Simulation summary

Q: What does PBE0@PBE give for an atomically thin sheet of In4Se3S (remark: doubtful)?
A: The ionization potential is 6.79 eV.

Task: estimate the HSE06+D3(BJ) result for a sheet of Bi5SbS4Te5 (Cm) (2 layers) (remark: doubtful).
Answer: ionization potential 6.00 eV

Q: What does LDA give for an atomically thin sheet of orthorhombic SnS (Cmc21) (number of layers: 3)?
A: The ionization potential is 4.85 eV.
When SnS (Pnma) is measured, the ionisation energy is 4.71 eV (single crystal, 300 K, XPS).

Task: estimate the LDA result for the (100) surface of NaO2Cl (C2/c) (8.7 Å film).
Answer: ionization potential 5.28 eV